Simulation summary

r²SCAN gives Pd-doped Σ5 (001) twist grain boundary in bcc Mo (substitutional at the most compressed Mo site, one solute per 0.99 nm²) (remark: this method missed its lab check) an impurity segregation energy with respect to the substitutional position in bulk Mo (negative = attractive) of -0.82 eV.